Simulation summary

the gas-phase protolysis Mo(CH2CHCH2)Cp(CO)2 + (CH3)2NNH2 → Mo(CH3N(CH3)NH)Cp(CO)2 + CH3CHCH2 was studied in ωB97X-D3(BJ), where its length of the newly formed Mo–N bond in the first product equals 2.10 Å, its Mayer bond order of the first product's new molybdenum–nitrogen bond equals 1.28, its partial atomic charge (Hirshfeld) on Mo in product 1 equals 0.38 e, its d(H–C) of the new bond in the second product equals 1.10 Å and its Mayer bond order of the new H-C bond in the second product equals 0.96.